Within DD-r²SCAN + one-dimensional multiphonon theory with HSE06 coupling, a complex of vanadium on the Si site and a vacancy on the C sublattice in 4H-SiC (on the C h site and the Si h site, net spin polarization 2 μB in the +1 charge state and 1 μB in the 0 charge state) (remark: the spin is unsure; the carrier changes its orbital on the way; from an extrapolated curve; other routes probably dominate; such values missed their lab check badly, and real capture can be far faster) is found to have a direct nonradiative multiphonon electron capture cross section at room temperature, initial charge state +1 of 6.7e-22 cm².
Hf on Ga's site next to a vacancy of Ga in beta-Ga2O3 [C2/m] (on the Ga site with 4 O neighbours at a mean 1.84 Å and the Ga site with 4 O neighbours at a mean 1.84 Å, net spin 1 μB at charge -1 and 0 μB at charge -2, in a metastable form at charge -1) was studied in HSE06 + one-dimensional multiphonon theory (remark: it has rearranged away from the named sites; one charge is never the lowest (negative U); the carrier changes its orbital on the way; such values missed their lab check badly, and real capture can be far faster), where its direct nonradiative multiphonon electron capture cross section at room temperature, initial charge state -1 equals 6.6e-21 cm², its direct nonradiative multiphonon electron capture cross section at T = 150 K, initial charge state -1 equals 2.4e-22 cm², its direct nonradiative multiphonon electron capture cross section at T = 450 K, initial charge state -1 equals 6.6e-20 cm², its direct multiphonon electron capture coefficient at room temperature for the defect in charge state -1 equals 1.5e-13 cm³/s and its activation energy of the electron capture cross-section near 300 K, charge state -1 equals 0.14 eV.
A complex of Nb on the Hf site and a H interstitial defect (Nb_Hf–Hᵢ) in monoclinic HfO₂ [P2₁/c] (spin-polarized, total moment 0 μB at charge state +2 and 1 μB at charge state +1, not the lowest-energy structure but a metastable one at charge state +1) was studied in HISS + one-dimensional multiphonon theory with HSE06 coupling (remark: the pair isn't bound at some charges; other routes probably dominate; such values missed their lab check badly, and real capture can be far faster), where its direct nonradiative multiphonon electron capture cross section at room temperature, initial charge state +2 equals 3.3e-19 cm².
A Ga antisite on the As site (Ga_As) in GaAs (μ_tot(q = -1) = 1 μB, μ_tot(q = -2) = 0 μB) was studied in HISS + one-dimensional multiphonon theory with HSE06 coupling (remark: from an extrapolated curve; other routes probably dominate; such values missed their lab check badly, and real capture can be far faster), where its hole-capture cross section of the -2 charge state at room temperature, direct multiphonon process equals 5e-20 cm².
Within HISS + one-dimensional multiphonon theory with HSE06 coupling, Ca on Ga's site next to a vacancy of Ga in wurtzite GaN [P63mc] (net spin 2 μB at charge -2 and 1 μB at charge -3) (remark: one charge is never the lowest (negative U); the pair isn't bound at some charges; from an extrapolated curve; depends on where the coupling is taken; such values missed their lab check badly, and real capture can be far faster) is found to have a direct nonradiative multiphonon electron capture cross section at room temperature, initial charge state -2 of 3e-24 cm².
Within DD-r²SCAN + one-dimensional multiphonon theory with HSE06 coupling, Sn on the Zn site (Sn_Zn) in ZnSe (μ_tot(q = +1) = 1 μB, μ_tot(q = 0) = 0 μB) (remark: from an extrapolated curve; other routes probably dominate; such values missed their lab check badly, and real capture can be far faster) is found to have a direct nonradiative multiphonon electron capture cross section at room temperature, initial charge state +1 of 6e-17 cm².
A complex of P on the Si site and a vacancy on the N sublattice (P_Si–V_N) in beta-Si₃N₄ [P6₃/m] (at the N site with 3 Si neighbors (average distance 1.74 Å), spin moment 1 μB in the +1 charge state and 0 μB in the 0 charge state) was studied in HSE06 + one-dimensional multiphonon theory (remark: one charge is never the lowest (negative U); such values missed their lab check badly, and real capture can be far faster), where its hole-capture cross section of the 0 charge state at room temperature, direct multiphonon process equals 1.2e-15 cm², its hole-capture cross section of the 0 charge state at 150 K, direct multiphonon process equals 1.3e-15 cm², its hole-capture cross section of the 0 charge state at 450 K, direct multiphonon process equals 1.3e-15 cm², its hole capture coefficient C_p at room temperature by direct multiphonon capture, initial charge state 0 equals 1.4e-08 cm³/s and its activation energy of the hole capture cross section near 300 K for charge state 0 equals 0.00 eV.
Within HISS + one-dimensional multiphonon theory with HSE06 coupling, a complex of Sc on the Hf site and a vacancy on the O sublattice (Sc_Hf–V_O) in ZrHfO₄ [Pc] (O site, 2 Hf + 1 Zr neighbours at a mean 2.11 Å, net moment 1 μB at charge +2 and 0 μB at charge +1) (remark: the host also self-traps holes; such values missed their lab check badly, and real capture can be far faster) is found to have a hole-capture cross section of the +1 charge state at room temperature, direct multiphonon process of 1.3e-16 cm².
Zr on Si's site next to interstitial O in α-quartz SiO2 [P3221] (net spin 1 μB at charge +1 and 0 μB at charge 0) was studied in HISS + one-dimensional multiphonon theory with HSE06 coupling (remark: it has rearranged away from the named sites; one vibration describes it poorly; near or past the s-wave limit, so it only shows fast capture; such values missed their lab check badly, and real capture can be far faster), where its hole-capture cross section of the 0 charge state at room temperature, direct multiphonon process equals 1.6e-14 cm².
A complex of substitutional Pt and a C interstitial defect (Pt_Si–Cᵢ) in Si (spin-polarized, total moment 0 μB at charge state 0 and 1 μB at charge state -1, not the lowest-energy structure but a metastable one at charge state -1) was studied in HISS + one-dimensional multiphonon theory with HSE06 coupling (remark: the same atoms are lower as another defect; the spin is unsure; from an extrapolated curve; other routes probably dominate; such values missed their lab check badly, and real capture can be far faster), where its direct nonradiative multiphonon electron capture cross section at room temperature, initial charge state 0 equals 4.7e-21 cm².
Within HSE06 + one-dimensional multiphonon theory, Co on the Sn site (Co_Sn) in rutile SnO₂ (spin-polarized, total moment 1 μB at charge state 0 and 2 μB at charge state -1, not the lowest-energy structure but a metastable one at charge state -1) (remark: a lower electronic state was found; other routes probably dominate; such values missed their lab check badly, and real capture can be far faster) is found to have a hole-capture cross section of the -1 charge state at room temperature, direct multiphonon process of 8.4e-19 cm², a hole-capture cross section of the -1 charge state at 150 K, direct multiphonon process of 1e-18 cm², a hole-capture cross section of the -1 charge state at 450 K, direct multiphonon process of 9.9e-19 cm², a hole capture coefficient C_p at room temperature by direct multiphonon capture, initial charge state -1 of 8.3e-12 cm³/s and an activation energy of the hole capture cross section near 300 K for charge state -1 of 0.00 eV.
Within HISS + one-dimensional multiphonon theory with HSE06 coupling, a complex of a vacancy on the Si sublattice and an O interstitial defect (V_Si–Oᵢ) in zinc-blende SiGe (chemically ordered alloy, total spin moment of 0 μ_B in the 0 charge state and 1 μ_B in the -1 charge state) (remark: the same atoms are lower as another defect; other routes probably dominate; such values missed their lab check badly, and real capture can be far faster) is found to have a direct nonradiative multiphonon electron capture cross section at room temperature, initial charge state 0 of 9.3e-22 cm².